Simulation summary

Compound	Symmetry	System	Theory	Remark	Result
InBNAs	P3m1	lattice parameters set to GaBNAs values	rev-vdW-DF2	-	density of states within about 0.4 eV of the Fermi level 0.269 states/eV per atom
molybdenum phosphide (MoP)	P63/mmc	-	GGA-PBEsol	-	density of states within about 0.4 eV of the Fermi level 0.442 states/eV per atom
Al10MoW	P312	(0001) plane strained biaxially by +2%	GGA-PBEsol	-	density of states within about 0.4 eV of the Fermi level 0.206 states/eV per atom; energy relative to the unstrained cell 10.11 meV/atom; mean in-plane stress, positive in tension 5.165 GPa
Ti3C2Si	P63/mmc	+1% uniaxial strain along [1-100]	TPSS	-	density of states within about 0.4 eV of the Fermi level 0.307 states/eV per atom
Os2RbO6 β-pyrochlore	-	ε_biax = +3% in the (001) plane, all other strains zero	WC	-	density of states within about 0.4 eV of the Fermi level 0.639 states/eV per atom
NbTaO4	P-421m	[001], [100] shear strain component = +2.25%	GGA-PBEsol	-	density of states within about 0.4 eV of the Fermi level 0.457 states/eV per atom
Mo4AlC3	P63/mmc	-	LDA	-	density of states within about 0.4 eV of the Fermi level 0.678 states/eV per atom
ReMo2TiS8	P3m1	(0001) plane strained biaxially by +3%	LDA	doubtful	density of states within about 0.4 eV of the Fermi level 0.303 states/eV per atom